Relaxed structures from a DFT study of interstitial O near the interface of Al2O3 on Si(001)

They can include metastable forms and reference structures, such as a clean host or a free molecule. Learned potentials proposed many of the starting structures, and made any amorphous part.

A periodic cell (Al54H4O94Si104, charge +1, net moment 1 μB), relaxed in r2SCAN:
256
Lattice="10.8885 0 0 0 10.8885 0 0.0498 0.3116 31.9149" pbc="T T T"
Si 9.794 10.618 0.024
O 1.393 4.076 0.099
O 4.052 7.11 0.133
Si 7.329 8.702 0.082
Si 8.262 2.455 0.468
Si 0.207 5.184 0.54
Si 5.07 5.873 0.517
Si 5.803 10.461 0.458
Si 2.998 8.233 0.707
Si 2.399 2.936 0.789
Si 6.864 6.986 1.724
Si 9.544 4.024 1.841
Si 1.379 6.9 1.784
Si 6.843 1.265 1.852
Si 4.037 4.225 1.943
Si 4.228 9.673 2.025
Si 1.227 1.331 2.212
Si 10.383 10.425 2.196
Si 5.539 2.83 3.148
Si 8.252 5.59 3.078
Si 0.19 8.376 3.187
Si 8.362 0.205 3.317
Si 2.746 5.641 3.292
Si 5.62 8.288 3.294
Si 2.881 0.157 3.367
Si 10.881 2.885 3.429
Si 6.891 4.245 4.506
Si 9.606 7.001 4.486
Si 4.225 1.557 4.643
Si 4.177 6.97 4.619
Si 6.996 9.653 4.623
Si 1.422 4.28 4.663
Si 1.526 9.64 4.675
Si 9.557 1.565 4.79
Si 5.53 5.571 5.926
Si 0.1 0.131 5.992
Si 5.596 0.162 5.962
Si 2.805 2.889 5.981
Si 8.19 2.959 6.032
Si 0.06 5.669 5.955
Si 2.861 8.305 6.037
Si 8.294 8.284 5.983
Si 1.449 1.511 7.337
Si 4.169 4.247 7.32
Si 9.601 4.302 7.339
Si 6.887 6.933 7.31
Si 4.213 9.699 7.341
Si 9.636 9.667 7.342
Si 6.882 1.538 7.371
Si 1.446 6.973 7.354
Si 2.811 0.149 8.698
Si 8.273 0.156 8.696
Si 0.067 2.887 8.681
Si 5.499 2.895 8.708
Si 2.813 5.594 8.695
Si 8.242 5.62 8.722
Si 0.096 8.337 8.718
Si 5.547 8.313 8.697
Si 4.146 1.524 10.041
Si 1.435 4.238 10.034
Si 6.91 9.68 10.046
Si 9.606 1.524 10.077
Si 6.88 4.241 10.059
Si 4.173 6.954 10.06
Si 9.6 7.001 10.056
Si 1.44 9.691 10.082
Si 5.549 0.185 11.37
Si 2.767 2.854 11.402
Si 8.204 2.866 11.442
Si 0.07 5.619 11.375
Si 5.561 5.616 11.447
Si 2.795 8.303 11.424
Si 0.064 0.153 11.469
Si 8.247 8.335 11.455
Si 4.187 4.183 12.697
Si 9.562 4.299 12.707
Si 4.207 9.699 12.674
Si 1.422 1.527 12.811
Si 6.851 1.494 12.834
Si 1.405 6.943 12.775
Si 6.926 6.972 12.849
Si 9.55 9.703 12.85
Si 2.837 5.525 14.019
Si 10.853 2.944 14.071
Si 5.547 8.429 14.111
Si 2.873 10.999 14.07
Si 5.466 2.866 14.184
Si 8.288 5.573 14.235
Si 10.898 8.282 14.168
Si 8.165 0.155 14.284
Si 4.169 6.975 15.257
Si 1.458 4.189 15.364
Si 1.448 9.682 15.363
Si 9.501 1.663 15.527
Si 6.846 4.199 15.542
Si 4.105 1.48 15.567
Si 9.608 6.951 15.672
Si 6.775 9.695 15.718
Si 0.458 0.599 16.422
Si 2.157 2.282 16.591
Si 2.683 8.145 16.622
Si 5.695 5.906 16.656
Si 0.525 5.809 16.756
Si 7.982 8.104 17.033
Si 5.583 0.437 17.116
Si 7.955 2.723 17.069
O 1.582 7.019 17.133
O 6.859 6.913 17.273
O 6.953 1.389 17.516
H 0.127 0.295 17.84
H 4.905 5.357 17.774
O 3.602 8.724 17.797
O 2.184 2.353 18.245
O 0.419 5.04 18.188
O 8.528 8.755 18.392
O 8.3 3.349 18.487
O 5.17 0.376 18.74
Al 1.592 0.847 19.296
Al 1.018 3.629 19.26
O 1.481 10.023 19.259
Al 7.003 0.874 19.435
Al 3.732 8.251 19.457
O 8.763 0.603 19.604
O 2.459 4.665 19.61
O 5.434 7.608 19.583
O 0.313 2.043 19.669
O 5.377 4.703 19.811
Al 1.14 6.048 19.769
O 7.905 5.605 19.863
Al 8.633 9.623 19.942
Al 6.24 6.142 20.045
O 2.237 7.471 19.985
O 10.677 7.212 20.093
Al 7.636 3.77 20.167
O 6.567 2.3 20.311
O 6.893 10.143 20.304
Al 0.845 8.784 20.352
Al 4.406 11.082 20.436
O 2.861 1.036 20.523
O 0.206 4.689 20.548
Al 9.813 1.585 20.635
Al 3.877 4.423 20.576
Al 9.118 6.61 20.716
O 4.272 9.383 20.704
O 10.161 9.631 20.8
Al 6.018 8.691 20.977
O 8.073 8.096 21.087
O 9.063 3.117 21.176
O 4.108 3.024 21.621
O 6.088 6.623 21.783
O 5.229 0.719 21.915
O 10.604 0.92 22.043
O 6.912 4.053 22.044
O 3.393 5.501 21.994
Al 2.757 1.931 22.054
Al 5.83 2.493 22.065
O 1.366 9.214 22.105
Al 10.44 4.403 22.151
O 9.071 5.669 22.244
O 1.474 3.152 22.321
Al 10.621 10.023 22.519
O 6.207 9.129 22.739
Al 4.636 6.463 22.754
O 7.354 1.661 22.903
Al 8.185 8.433 22.895
Al 6.659 10.923 22.915
Al 8.309 3.111 22.982
Al 2.157 4.651 22.963
O 0.706 5.61 23.034
Al 7.205 5.565 23.103
O 9.978 8.297 23.172
O 2.141 0.928 23.34
O 3.967 7.957 23.263
O 8.338 10.207 23.254
Al 2.415 8.766 23.404
Al 0.379 1.77 23.545
O 10.05 3.151 23.467
Al 10.88 6.979 23.939
O 5.275 2.719 23.951
O 5.465 5.555 23.981
O 7.631 7.138 23.965
O 10.717 10.821 24.245
O 7.913 4.331 24.31
Al 4.964 9.177 24.275
O 2.969 4.089 24.393
O 5.733 10.821 24.504
O 1.445 7.837 24.562
Al 4.723 4.189 24.693
O 3.2 9.786 24.679
Al 9.107 10.468 24.848
Al 2.152 0.442 25.09
Al 5.068 1.418 25.082
O 1.017 2.035 25.314
O 10.215 6.13 25.331
Al 8.828 5.052 25.589
O 5.678 8.284 25.65
O 3.442 1.582 25.713
Al 7.37 7.671 25.658
O 8.539 9.028 25.71
Al 2.279 3.164 25.845
O 8.536 0.582 26.209
Al 1.949 8.404 26.201
O 1.415 10.191 26.412
O 5.875 2.027 26.542
O 4.436 4.33 26.468
O 1.81 4.916 26.48
O 7.691 6.088 26.453
O 9.827 4.209 26.803
O 3.427 7.429 26.761
Al 0.245 5.702 26.881
Al 3.328 5.69 27.051
O 0.74 7.477 27.148
Al 7.33 1.357 27.187
Al 5.149 8.101 27.422
Al 8.206 9.739 27.379
Al 4.683 2.852 27.634
O 2.654 2.898 27.731
O 7.219 8.277 27.677
Al 0.381 10.842 27.711
Al 9.641 2.973 27.996
O 9.923 9.696 27.982
O 7.933 2.629 28.194
Al 7.582 6.578 28.182
O 7.014 10.877 28.232
O 10.59 1.507 28.283
O 5.617 6.531 28.259
O 4.648 9.406 28.403
Al 10.623 8.091 28.473
O 9.394 6.877 28.572
O 4.379 1.346 28.688
O 0.473 5.176 28.655
O 3.253 5.26 28.836
Al 2.659 1.519 28.911
O 5.544 3.765 28.921
Al 1.857 4.15 28.91
O 1.785 10.904 28.893
Al 5.393 10.77 29.102
O 7.931 5.195 29.285
Al 4.942 5.383 29.389
Al 7.215 3.627 29.514
Al 9.782 5.376 29.62
O 9.882 3.471 29.704
O 0.664 8.441 29.829
O 1.595 2.617 29.909
Al 10.788 1.979 30.134
Al 1.413 9.855 30.301
H 6.928 8.359 30.731
O 0.169 11.111 30.819
O 5.507 11.098 30.823
O 5.45 5.523 31.01
O 7.391 3.217 31.164
O 10.302 5.946 31.174
O 2.579 9.612 31.508
O 8.776 9.803 31.493
O 9.448 1.676 31.643
H 3.251 2.541 31.669

A periodic cell (Al54H4O94Si104), relaxed in r2SCAN:
256
Lattice="10.8885 0 0 0 10.8885 0 0.0498 0.3116 31.9149" pbc="T T T"
O 1.444 4.235 0.033
O 4.032 7.093 0.103
Si 8.358 2.572 0.539
Si 0.231 5.288 0.52
Si 5.094 5.911 0.527
Si 5.98 10.429 0.511
Si 7.698 8.75 0.604
Si 10.685 0.428 0.671
Si 2.553 3.178 0.691
Si 3.033 8.25 0.707
Si 6.849 1.339 1.834
Si 1.374 6.955 1.799
Si 6.802 6.958 1.826
Si 9.481 9.67 1.847
Si 9.555 4.157 1.865
Si 1.417 1.541 1.95
Si 4.092 4.334 1.978
Si 4.288 9.678 2.001
Si 5.503 2.837 3.149
Si 2.822 0.152 3.234
Si 8.196 5.579 3.156
Si 0.022 8.307 3.161
Si 8.193 0.116 3.322
Si 10.883 2.848 3.314
Si 2.697 5.654 3.305
Si 5.538 8.265 3.356
Si 6.847 4.21 4.541
Si 1.402 9.665 4.546
Si 4.144 1.533 4.594
Si 1.371 4.241 4.636
Si 9.549 6.95 4.553
Si 9.552 1.485 4.665
Si 4.1 6.953 4.662
Si 6.872 9.635 4.697
Si 5.482 5.556 5.943
Si 0.057 0.117 5.957
Si 5.48 0.151 5.981
Si 2.759 2.87 5.962
Si 8.184 2.877 5.969
Si 0.01 5.606 5.967
Si 2.74 8.33 5.972
Si 8.236 8.276 6.005
Si 1.401 1.492 7.325
Si 6.84 1.511 7.348
Si 4.123 4.221 7.319
Si 9.549 4.235 7.332
Si 6.837 6.915 7.331
Si 1.39 6.958 7.334
Si 4.103 9.677 7.337
Si 9.596 9.66 7.337
Si 2.745 0.134 8.703
Si 8.225 0.137 8.685
Si 0.024 2.854 8.681
Si 5.469 2.876 8.692
Si 2.768 5.585 8.676
Si 8.198 5.58 8.707
Si 0.047 8.317 8.706
Si 5.474 8.299 8.681
Si 4.112 1.503 10.032
Si 1.394 4.223 10.025
Si 9.558 6.972 10.046
Si 6.857 9.659 10.035
Si 9.562 1.497 10.083
Si 6.839 4.219 10.065
Si 4.126 6.932 10.063
Si 1.387 9.667 10.09
Si 5.512 0.169 11.361
Si 2.735 2.841 11.382
Si 8.168 2.847 11.438
Si 0.035 5.605 11.367
Si 5.526 5.602 11.438
Si 2.753 8.285 11.419
Si 8.202 8.311 11.435
Si 0.02 0.13 11.472
Si 4.152 4.168 12.692
Si 9.531 4.282 12.708
Si 4.174 9.678 12.672
Si 1.394 1.511 12.807
Si 6.821 1.472 12.837
Si 1.371 6.923 12.782
Si 6.894 6.956 12.853
Si 9.511 9.671 12.851
Si 2.812 5.51 14.009
Si 10.834 2.932 14.059
Si 5.519 8.413 14.102
Si 2.844 10.982 14.061
Si 5.439 2.851 14.166
Si 8.263 5.562 14.23
Si 10.867 8.265 14.168
Si 8.141 11.025 14.279
Si 4.139 6.964 15.261
Si 1.433 4.182 15.367
Si 1.425 9.666 15.371
Si 9.488 1.649 15.525
Si 6.815 4.185 15.538
Si 4.089 1.462 15.561
Si 9.587 6.932 15.69
Si 6.755 9.672 15.722
Si 0.449 0.596 16.42
Si 2.149 2.274 16.574
Si 5.674 5.894 16.647
Si 2.663 8.131 16.619
Si 0.51 5.796 16.762
Si 7.942 2.72 17.046
Si 7.961 8.089 17.034
Si 5.579 0.421 17.1
O 1.565 7.009 17.168
O 6.839 6.891 17.297
O 6.953 1.374 17.514
H 0.136 0.306 17.849
H 4.876 5.351 17.764
O 3.591 8.714 17.793
O 2.194 2.347 18.238
O 0.424 5.028 18.208
O 8.507 8.743 18.402
O 8.275 3.344 18.475
O 5.179 0.368 18.738
Al 1.064 3.621 19.249
Al 1.61 0.847 19.288
O 1.505 10.022 19.277
Al 7.015 0.881 19.412
Al 3.734 8.265 19.453
O 8.777 0.606 19.603
O 2.507 4.666 19.584
O 5.437 7.618 19.59
O 0.339 2.047 19.68
Al 1.166 6.044 19.749
O 5.429 4.692 19.826
O 7.924 5.614 19.858
Al 8.644 9.633 19.936
Al 6.261 6.158 20.023
O 2.253 7.469 20.002
Al 7.622 3.777 20.147
O 10.694 7.202 20.091
O 6.577 2.289 20.32
O 6.902 10.16 20.32
Al 0.861 8.776 20.353
Al 4.432 11.087 20.426
O 2.888 1.044 20.514
Al 9.826 1.6 20.628
Al 3.91 4.423 20.57
O 0.289 4.674 20.58
Al 9.124 6.631 20.702
O 4.282 9.39 20.709
O 10.174 9.626 20.801
Al 6.026 8.701 20.978
O 8.083 8.107 21.089
O 9.067 3.132 21.16
O 4.137 3.032 21.629
O 6.107 6.623 21.777
O 5.225 0.726 21.932
O 10.615 0.929 22.041
O 3.41 5.494 21.996
Al 2.816 1.904 22.063
Al 5.851 2.495 22.069
O 6.928 4.055 22.055
Al 10.438 4.436 22.146
O 1.384 9.209 22.109
O 9.086 5.689 22.231
O 1.527 3.111 22.378
Al 10.648 10.032 22.514
Al 4.654 6.464 22.747
O 6.221 9.134 22.744
O 7.369 1.666 22.91
Al 8.212 8.442 22.892
Al 6.671 10.927 22.914
Al 8.327 3.117 22.973
Al 2.176 4.644 22.972
O 0.721 5.603 23.059
Al 7.225 5.573 23.098
O 10.001 8.301 23.177
O 2.181 0.888 23.336
O 3.986 7.96 23.264
O 8.356 10.215 23.252
O 10.072 3.167 23.444
Al 2.433 8.767 23.409
Al 0.43 1.807 23.508
O 5.296 2.726 23.973
O 5.49 5.567 23.98
Al 10.907 6.99 23.952
O 7.659 7.144 23.958
O 10.756 10.817 24.243
O 7.955 4.346 24.31
Al 4.987 9.173 24.28
O 2.996 4.128 24.424
O 5.741 10.824 24.508
O 1.469 7.841 24.574
Al 4.756 4.204 24.706
O 3.21 9.755 24.725
Al 9.143 10.477 24.836
Al 2.152 0.444 25.09
Al 5.078 1.419 25.096
O 1.042 2.058 25.294
O 10.248 6.163 25.362
Al 8.869 5.063 25.597
Al 7.407 7.673 25.647
O 5.72 8.286 25.648
O 3.449 1.576 25.706
O 8.568 9.036 25.695
Al 2.313 3.166 25.852
O 8.556 0.591 26.194
Al 2.009 8.441 26.196
O 1.442 10.223 26.434
O 4.494 4.344 26.484
O 1.843 4.915 26.543
O 7.714 6.094 26.451
O 5.876 2.008 26.574
O 9.874 4.223 26.811
O 3.479 7.435 26.753
Al 0.274 5.754 26.925
Al 3.383 5.702 27.056
Al 7.36 1.368 27.186
O 0.813 7.525 27.184
Al 5.187 8.107 27.413
Al 8.243 9.756 27.352
O 2.738 2.895 27.737
Al 4.727 2.87 27.678
O 7.265 8.297 27.685
Al 0.416 10.859 27.741
Al 9.68 2.98 27.994
O 9.946 9.721 27.962
O 7.968 2.652 28.173
Al 7.626 6.597 28.181
O 7.061 10.885 28.231
O 10.621 1.518 28.331
O 5.665 6.554 28.273
O 4.681 9.434 28.36
O 9.466 6.857 28.484
Al 10.649 8.128 28.488
O 0.525 5.218 28.687
O 4.431 1.361 28.793
O 3.322 5.28 28.84
Al 2.699 1.544 28.95
O 5.609 3.781 28.948
Al 1.914 4.193 28.881
O 1.804 10.939 28.929
Al 5.442 10.761 29.107
O 7.965 5.232 29.303
Al 5.007 5.404 29.412
Al 7.29 3.643 29.526
Al 9.818 5.408 29.616
O 9.904 3.511 29.685
O 1.645 2.69 29.897
O 0.595 8.564 29.88
Al 10.849 2.07 30.179
H 7.533 9.302 30.346
Al 1.408 9.937 30.371
O 5.761 10.85 30.824
O 8.06 8.722 30.91
O 0.393 0.423 31.023
O 5.513 5.537 31.036
O 7.527 3.148 31.145
O 10.294 6.016 31.164
H 3.423 2.865 31.53
O 2.633 9.624 31.495
O 9.776 1.974 31.876

A periodic cell (Al54H4O94Si104), relaxed in HSE06:
256
Lattice="10.8885 0 0 0 10.8885 0 0.0498 0.3116 31.9149" pbc="T T T"
O 1.37 4.064 0.147
Si 7.334 8.715 0.125
Si 9.801 10.645 0.06
O 4.032 7.106 0.155
Si 8.264 2.466 0.484
Si 5.058 5.877 0.529
Si 5.797 10.463 0.476
Si 0.193 5.182 0.561
Si 2.98 8.227 0.731
Si 2.382 2.936 0.832
Si 6.848 6.994 1.749
Si 1.368 6.898 1.812
Si 6.84 1.273 1.863
Si 9.53 4.037 1.868
Si 4.034 4.228 1.961
Si 4.216 9.676 2.037
Si 10.392 10.448 2.232
Si 1.224 1.344 2.265
Si 8.242 5.603 3.103
Si 5.54 2.838 3.166
Si 0.188 8.386 3.21
Si 8.36 0.221 3.335
Si 2.746 5.647 3.311
Si 5.61 8.302 3.312
Si 2.884 0.162 3.394
Si 10.871 2.904 3.459
Si 6.888 4.254 4.529
Si 9.603 7.013 4.508
Si 4.174 6.98 4.64
Si 6.994 9.666 4.639
Si 4.229 1.566 4.664
Si 1.423 4.292 4.687
Si 1.526 9.647 4.697
Si 9.55 1.579 4.813
Si 5.527 5.582 5.941
Si 0.1 0.142 6
Si 5.6 0.173 5.978
Si 2.807 2.898 5.995
Si 0.062 5.683 5.97
Si 8.291 8.296 5.997
Si 8.188 2.971 6.052
Si 2.86 8.315 6.055
Si 4.171 4.255 7.336
Si 6.889 6.942 7.327
Si 1.451 1.519 7.351
Si 6.884 1.548 7.393
Si 9.606 4.313 7.355
Si 1.448 6.983 7.375
Si 4.217 9.709 7.356
Si 9.638 9.678 7.355
Si 2.815 0.158 8.704
Si 8.28 0.167 8.704
Si 0.072 2.897 8.687
Si 5.5 2.905 8.717
Si 2.817 5.603 8.704
Si 8.248 5.631 8.728
Si 5.551 8.324 8.703
Si 0.099 8.351 8.725
Si 1.442 4.245 10.044
Si 4.15 1.532 10.052
Si 9.615 1.534 10.088
Si 6.886 4.252 10.068
Si 4.179 6.964 10.07
Si 9.607 7.012 10.066
Si 1.446 9.701 10.092
Si 6.917 9.689 10.055
Si 5.558 0.195 11.366
Si 2.772 2.861 11.402
Si 8.21 2.876 11.437
Si 0.08 5.631 11.371
Si 5.571 5.63 11.442
Si 2.8 8.312 11.421
Si 0.074 0.165 11.47
Si 8.253 8.344 11.452
Si 4.194 4.196 12.693
Si 9.572 4.309 12.704
Si 4.217 9.706 12.672
Si 1.432 1.536 12.822
Si 6.862 1.504 12.834
Si 1.416 6.951 12.779
Si 9.562 9.708 12.85
Si 6.936 6.982 12.854
Si 2.85 5.534 14.005
Si 10.862 2.956 14.058
Si 5.555 8.434 14.098
Si 2.887 11.007 14.06
Si 5.477 2.879 14.163
Si 8.303 5.585 14.221
Si 10.907 8.291 14.157
Si 8.179 0.165 14.267
Si 4.176 6.983 15.259
Si 1.461 4.208 15.354
Si 1.468 9.683 15.354
Si 9.516 1.673 15.518
Si 6.86 4.209 15.528
Si 4.12 1.495 15.553
Si 9.619 6.961 15.672
Si 6.791 9.7 15.703
Si 0.489 0.619 16.382
Si 2.17 2.301 16.557
Si 5.719 5.915 16.636
Si 2.688 8.143 16.608
Si 0.53 5.817 16.745
Si 7.967 2.732 17.041
Si 7.992 8.118 17.012
Si 5.608 0.444 17.076
O 1.584 7.026 17.132
O 6.871 6.929 17.267
O 6.975 1.39 17.496
H 0.177 0.327 17.81
H 4.947 5.359 17.763
O 3.589 8.718 17.802
O 2.164 2.363 18.219
O 0.432 5.053 18.19
O 8.527 8.765 18.382
O 8.29 3.344 18.474
O 5.197 0.383 18.708
Al 1.037 3.626 19.238
Al 1.589 0.85 19.268
O 1.457 10.03 19.28
Al 7.014 0.885 19.398
Al 3.711 8.255 19.455
O 8.769 0.602 19.599
O 2.468 4.664 19.609
O 5.408 7.594 19.62
O 0.325 2.047 19.673
O 5.378 4.694 19.819
Al 1.133 6.042 19.752
O 7.894 5.6 19.861
Al 8.629 9.629 19.925
O 2.22 7.471 19.992
Al 7.627 3.765 20.142
Al 6.233 6.135 20.057
O 10.666 7.199 20.095
O 6.567 2.292 20.3
O 6.894 10.159 20.296
Al 4.429 0.211 20.389
Al 0.829 8.776 20.351
O 2.881 1.047 20.481
Al 9.818 1.589 20.622
Al 3.877 4.416 20.578
O 0.232 4.67 20.552
Al 9.097 6.62 20.703
O 4.27 9.406 20.673
O 10.141 9.613 20.81
Al 6.006 8.719 20.953
O 8.047 8.094 21.076
O 9.054 3.118 21.158
O 4.111 3.019 21.623
O 6.095 6.58 21.802
O 5.217 0.721 21.9
O 10.591 0.911 22.036
Al 2.785 1.892 22.039
O 6.912 4.037 22.043
O 3.388 5.484 22.004
Al 5.833 2.485 22.051
Al 10.411 4.416 22.129
O 1.348 9.193 22.108
O 9.062 5.677 22.229
O 1.496 3.101 22.349
Al 10.615 10.016 22.517
O 6.189 9.124 22.721
Al 4.635 6.449 22.756
O 7.345 1.653 22.897
Al 8.172 8.424 22.883
Al 6.642 10.917 22.901
Al 8.303 3.103 22.962
Al 2.147 4.624 22.956
O 0.697 5.586 23.031
Al 7.195 5.557 23.093
O 9.963 8.285 23.175
O 2.151 0.88 23.315
O 3.96 7.949 23.25
O 8.315 10.194 23.259
O 10.048 3.153 23.433
Al 2.401 8.746 23.398
Al 0.403 1.79 23.496
Al 10.871 6.964 23.926
O 5.268 2.709 23.954
O 5.456 5.546 23.992
O 7.62 7.133 23.958
O 10.713 10.801 24.238
O 7.922 4.328 24.296
Al 4.951 9.162 24.267
O 2.961 4.097 24.402
O 5.699 10.81 24.482
O 1.438 7.811 24.552
Al 4.715 4.177 24.689
O 3.173 9.743 24.7
Al 9.105 10.448 24.84
Al 2.123 0.425 25.069
Al 5.053 1.406 25.076
O 1.021 2.031 25.273
O 10.222 6.114 25.325
Al 8.83 5.046 25.578
Al 7.365 7.664 25.649
O 5.675 8.281 25.645
O 3.425 1.559 25.691
O 8.536 9.013 25.706
Al 2.288 3.14 25.831
O 8.512 0.551 26.206
Al 1.957 8.401 26.18
O 7.696 6.083 26.441
O 1.406 10.188 26.417
O 5.859 1.999 26.545
O 4.437 4.312 26.466
O 1.811 4.885 26.51
O 9.822 4.198 26.794
O 3.429 7.413 26.755
Al 0.245 5.694 26.877
Al 3.337 5.676 27.047
O 0.746 7.469 27.133
Al 7.319 1.339 27.189
Al 5.154 8.091 27.419
Al 8.201 9.733 27.365
Al 4.686 2.842 27.643
O 2.668 2.871 27.717
O 7.218 8.266 27.667
Al 0.38 10.827 27.724
Al 9.636 2.965 27.989
O 9.916 9.687 27.967
O 7.929 2.617 28.183
Al 7.588 6.569 28.169
O 7.012 10.864 28.237
O 10.588 1.5 28.277
O 5.621 6.519 28.253
O 4.66 9.394 28.404
Al 10.622 8.084 28.451
O 0.469 5.169 28.647
O 9.399 6.867 28.562
O 4.379 1.337 28.702
O 3.262 5.241 28.825
Al 2.66 1.513 28.914
O 5.555 3.758 28.924
Al 1.857 4.141 28.859
O 1.779 10.906 28.908
Al 5.395 10.756 29.116
O 7.938 5.189 29.273
Al 4.948 5.376 29.39
Al 7.229 3.621 29.514
Al 9.788 5.371 29.618
O 9.877 3.462 29.69
O 0.656 8.458 29.8
O 1.593 2.626 29.886
Al 10.79 1.98 30.13
Al 1.396 9.857 30.315
H 6.96 8.374 30.766
O 0.161 11.121 30.832
O 5.505 11.08 30.835
O 5.432 5.537 31.013
O 7.41 3.224 31.165
O 10.309 5.927 31.175
O 2.546 9.592 31.527
O 8.783 9.823 31.555
O 9.46 1.696 31.663
H 3.204 2.536 31.693
